Calculated properties

DFT-r2SCAN run on Al6 Co1 Pt1 Ru4 (space group P4/mmm), +1% biaxial strain in the (001) plane, other dimensions held (remark: doubtful) finished: total energy per atom referenced to zero strain = 3.745 meV atom⁻¹
WC run on Sr2NI (strontium nitride iodide) (space group R-3m) finished: calculated band gap E_g = 1.77 eV